1. Ba$_{4}$Zr$_{3}$S$_{10}$ (barium zirconium sulfide) (space group I4/mmm, tetragonal), under uniaxial strain of +1.5% in the [110] direction: DFT (r2SCAN) energy relative to the unstrained cell 1.600 meV/atom, uniaxial stress, positive in tension 1.287 GPa
2. rutile MgF2 (space group P42/mnm), -3% biaxial strain in the (001) plane, other dimensions held: optB88-vdW energy relative to the unstrained cell 16.07 meV/atom, mean in-plane stress, positive in tension -7.960 GPa
3. Zr$_{4}$HfTaMo$_{2}$C$_{8}$ (space group C2/m, monoclinic), (001) in-plane biaxial strain of +2%: PET-OMat-S (machine-learned potential) energy relative to the unstrained cell 14.41 meV/atom, mean in-plane stress, positive in tension 9.546 GPa
4. VB$_{3}$ (vanadium boride) (space group R-3m, rhombohedral), +1.6% axial strain along [1-100] at fixed cross-section: PET-MAD-S 1.6 (machine-learned potential) energy relative to the unstrained cell 3.075 meV/atom, uniaxial stress, positive in tension 7.890 GPa
5. Ba$_{2}$MgSeO$_{6}$ (space group Fm-3m, cubic), (001) in-plane biaxial strain of +2.4%: MACE-MPA-0 (machine-learned potential) energy relative to the unstrained cell 7.141 meV/atom, mean in-plane stress, positive in tension 3.465 GPa
6. IrRhSi2 (space group P21/m), +0.5% biaxial strain in the (010) plane: OFR2 energy relative to the unstrained cell 0.678 meV/atom, mean in-plane stress, positive in tension 1.519 GPa
7. Ir-Co-Ni compound Ir$_{12}$Co$_{2}$Ni (space group I4/m, tetragonal), under biaxial strain of +1.6% in the (001) plane, other dimensions fixed: DFT (r2SCAN) (remark: doubtful) energy relative to the unstrained cell 15.79 meV/atom, mean in-plane stress, positive in tension 11.21 GPa
8. ordered PdTe$_{0.5}$Se$_{0.5}$S (space group P1), -0.5% biaxial strain parallel to (001): DFT (PBEsol) energy relative to the unstrained cell 0.507 meV/atom, mean in-plane stress, positive in tension -0.741 GPa
9. rocksalt GaN, under biaxial strain of +1.5% in the (110) plane, other dimensions fixed: PET-OMat-S (machine-learned potential) energy relative to the unstrained cell 6.826 meV/atom, mean in-plane stress, positive in tension 7.194 GPa
10. RbZn$_{4}$As$_{3}$ (rubidium zinc arsenide) (space group P4/mmm, tetragonal), under biaxial strain of +1% in the (001) plane, other dimensions fixed: DFT (PBEsol) energy relative to the unstrained cell 1.172 meV/atom, mean in-plane stress, positive in tension 1.012 GPa
11. Ni-In compound Ni$_{5}$In$_{3}$ (space group Cmmm, orthorhombic), under biaxial strain of +1.6% in the (010) plane, other dimensions fixed: hybrid DFT (HSE06) energy relative to the unstrained cell 6.814 meV/atom, mean in-plane stress, positive in tension 4.523 GPa
12. I6 In2 La1 Na1 (space group R3), -3% uniaxial strain along [0001]: PET-OMat-S (machine-learned potential) energy relative to the unstrained cell 1.044 meV/atom, uniaxial stress, positive in tension -0.232 GPa